r²SCAN gives rhombohedral Ni6Ti7 in No. 166 an a of 4.836 Å, a length of lattice vector c of 25.92 Å, a mass density of 6.520 g/cm³, a mean nearest-neighbour (NN) spacing of 2.511 Å, a shortest Ni–neighbor distance in the first coordination shell of 2.379 Å and a longest Ni–neighbour distance in the first coordination sphere of 2.960 Å.

GGA-PBEsol gives MgSnS2 in P4/mmm a volume of 20.9 Å³ per atom.

SCAN predicts that trigonal Cu3In4Ni5 in No. 156 (P = 16 GPa) has a DOS near EF (about ±0.4 eV) of 0.481 states/eV per atom.

HSE06 predicts that tetragonal AgGeInS4 in No. 82 has a calculated smallest direct gap of 2.896 eV.

PET-MAD-S 1.6 (machine-learned potential) predicts that Ag2ScAlS2Te2 in C2 has a volume of 27.1 Å³ per atom.

RPA@r²SCAN gives monoclinic AsCdP in No. 5 (remark: doubtful: it includes the strain energy of another functional's geometry) a ΔHf of 0.14 eV atom⁻¹.

PET-OMat-S+D3(BJ) (machine-learned potential) gives orthorhombic CH4N2O in No. 62 a volume of 8.4 Å³ per atom.

Stillinger-Weber (force field) predicts that rhombohedral HgS3TeZn3 in No. 160 ((0001) in-plane biaxial strain of -1.6%) has a strain energy per atom of 2.973 meV per atom and a mean in-plane normal stress in the tension-positive convention of -0.955 GPa.

AK13 predicts that orthorhombic BaHfS4Sr in No. 65 (remark: doubtful) has a mh* (harmonic average over directions) of 1.241 mₑ.

MACE-MPA-0 (machine-learned potential) predicts that tetragonal NiRuSb2Ti2 in No. 122 has a Hill-averaged shear modulus GH of 61.10 GPa, a VRH Young's modulus of 161.7 GPa, a second-order elastic constant C11 of 255.3 GPa, a second-order elastic constant C12 of 100.2 GPa, a second-order elastic constant C13 of 100.6 GPa and a second-order elastic constant C33 of 259.1 GPa.

TM predicts that rhombohedral Au3Pt5 in No. 166 has a ΔHf of 0.04 eV atom⁻¹.

PET-OMAD-S (machine-learned potential) gives tetragonal AsMgRb in No. 129 a ΔHf of -0.67 eV atom⁻¹.

BLYP predicts that tetragonal Fe3TiTl2 in No. 123 (remark: doubtful) has a net magnetization of 0.94 μ_B/atom.

vdW-DF-C09 predicts that Ni2In-type Mn2Sn (ferromagnetic order) (remark: doubtful: it includes the strain energy of another functional's geometry) has a ΔHf of 0.27 eV atom⁻¹.

revPBE0 gives rhombohedral Al2S5SeZn3 in No. 146 ((0001) biaxial strain, ε∥ = +3%, ε⊥ = 0) a strong-absorption edge at α = 10 × 10⁴ cm⁻¹ of 4.920 eV, a 589 nm reflectivity of 14.12 %, an optical constant n at 589 nm of 2.204, an optical extinction coefficient at a wavelength of 589 nm of 0.000, an optical constant n at 193 nm of 3.268 and an optical extinction coefficient at a wavelength of 193 nm of 0.973.

r²SCAN predicts that tetragonal AuCaGaZn2 in No. 107 has a volume of 19.4 Å³ per atom.

LAK gives trigonal AsGa4N2Sb in No. 156 a DOS near EF (about ±0.2 eV) of 0.167 states/eV per atom.

BEEF-vdW gives VPt2SSe5 in P3m1 (remark: doubtful: it relaxed to a cell whose proportions differ from the given one's by over 8%) a DOS near EF (about ±0.2 eV) of 0.338 states/eV per atom, a spin polarisation in the vicinity of the Fermi level of 67.78 % and a maximum spin magnetic moment on a single atom of 1.458 Bohr magnetons.

GGA-PBEsol gives trigonal Al8As3P4Sb in No. 156 a calculated Eg of 0.24 eV.

PET-OMat-S (machine-learned potential) predicts that tetragonal Au3CrNi4 in No. 139 has a bulk modulus of 124 GPa.

HSE06 gives monoclinic lanthanum hafnate (La2Hf2O7) in No. 12 a calculated smallest direct gap of 5.825 eV.

GGA-PBEsol predicts that rhombohedral FeHf2Mn3 in No. 166 has a spin polarisation in the vicinity of the Fermi level of 8.34 % and a maximum spin magnetic moment on a single atom of 1.513 Bohr magnetons.

PET-MAD-S 1.6+D3(BJ) (machine-learned potential) predicts that rhombohedral ordered Ge1.5Si1.5N4 in No. 146 has a ΔHf of -0.72 eV atom⁻¹.

r²SCAN predicts that tetragonal ordered Cs0.5Na0.5Br in No. 129 ((001) in-plane biaxial strain of -1.5%) has an electron band mass of 0.37 mₑ.